First-principles data

Crystal  Symmetry  Theory  Result
AcI3  #176  r²SCAN+rVV10  energy separation between the two highest valence bands 0.00 eV
Cs2Ni3Se4  Fmmm  r²SCAN+rVV10  m*_DOS (electrons) 3.0 mₑ; CB effective density of states at 300 K 1.3e+20 cm^-3; gap to the next-higher conduction band 0.28 eV; hole mass 1.6 mₑ; m_dh* 4.2 mₑ; N_v at 300 K 2.2e+20 cm^-3
GdCrOS2  #12  r²SCAN  m_e* 2.10 mₑ
Sr2NiMoO6  #14  r²SCAN+U  m_h* (16° from c*) 2.3 mₑ; hole effective mass along the b axis 5.7 mₑ; m_h at 16° to [100] 6.3 mₑ
Ba2EuSbO6  #225  r²SCAN shifted to the HSE06 gap  energy at which direct absorption first reaches 10 per micrometre 4.00 eV; α_direct at λ = 589 nm 0.00 per μm; ideal PCE at 0.5 μm absorber thickness (direct transitions only) 0.4 %
Sc3Zn2Al3  #63  r²SCAN  Fermi-level DOS projected onto Sc 3d orbitals (per eV per Sc atom) 0.96; Fermi-level DOS projected onto Zn 3d orbitals (per eV per Zn atom) 0.017; Fermi-level DOS projected onto Al 3p orbitals (per eV per Al atom) 0.25
Fe6O5F7  #5  r²SCAN+U  cell volume per atom 11.2 A^3/atom
TiV2Cu  #99  r²SCAN  average interband ε₂ between 800 and 2500 nm 45
BaRuSn3  #107  r²SCAN  resistivity–mean free path product along the worst axis 20.1 ×10⁻¹⁶ Ω m²
SrMoON2  #1  r²SCAN shifted to the HSE06 gap  n at 589 nm along the indicatrix axis 46° from the crystallographic c axis 2.99; refractive index at 589 nm for light polarized at 28° to b 3.17; 589 nm refractive index along an indicatrix axis inclined at 32° to a 3.61
BaV4O9  P2/c  r²SCAN+U  Ba 5p PDOS per atom integrated over occupied states 5.9; Ba 5p-band center vs. VBM (occupied states) -12.08 eV; V 3d PDOS per atom integrated over occupied states 3.0; V 3d-band center vs. VBM (occupied states) -3.75 eV; O 2p PDOS per atom integrated over occupied states 4.9; O 2p-band center vs. VBM (occupied states) -4.12 eV
AuU(PO4)2  #12  r²SCAN+U  maximum spin moment within an atomic sphere 0.90 μ_B
Zr3Pt4Si4  Immm  r²SCAN  shortest Pt–Si distance 2.37 Å; shortest Zr–Si distance 2.79 Å
YZr2Rh2  #139  r²SCAN  net magnetic moment μ 0.00 μ_B/atom
Tm3Cu4Ge4  #71  r²SCAN  absorption cross section per unit volume of a small sphere in water from 400 to 700 nm 11 μm²/μm³; absorption cross section per unit volume of a small sphere in water from 700 to 1350 nm 5.3 μm²/μm³
Sr2Ru2BP2  #12  r²SCAN  second-order elastic constant C11 186 GPa; second-order elastic constant C12 54.2 GPa; second-order elastic constant C13 44.6 GPa; second-order elastic constant C22 180 GPa; second-order elastic constant C23 54.0 GPa; second-order elastic constant C33 118 GPa